* amorphous SiO2 with 4.1 Si-CH3 per nm², recoil ejection of CH3 from the surface, kick along the outward normal to the group CH3 as a whole, which has 1 C-Si bond to the surface and whose C lies 0.82 Å below the highest atom, 1.45 nm² cell at 0 K: r2SCAN (remark: a learned potential made the glass) length of the C-Si bond anchoring it to the surface prior to recoil 1.84 Å, mean C-H bond length within the group (before the kick) 1.09 Å, pre-recoil total Bader charge of the fragment -0.65 e, atoms-in-molecules (AIM) charge on the kicked C before the impulse -0.78 e, average net atomic charge (Bader) per Si atom bonded to it before the recoil is applied 3.10 e